Computed values

- yttrium rhodium phosphide Y2Rh5P2 (#123), Te substituting for P, 1 in 8: mBEEF (remark: doubtful: it includes the strain energy of another functional's geometry) substitution energy 1.76 eV
- Ba-Ca-Ir compound BaCa3Ir (#166), Sr substituting for Ba, 1 in 7: HSE06 (remark: doubtful: it includes the strain energy of another functional's geometry) substitution energy 0.02 eV
- Nb2WAlC2 (P63mc), Sn substituting for Al, 1 in 8: PET-OMat-S (machine-learned potential) substitution energy 0.70 eV
- Mg-Rh-Cu compound Mg4RhCu3 (#123), Fe substituting for Rh, 1 in 4: PET-OMat-S (machine-learned potential) substitution energy 2.05 eV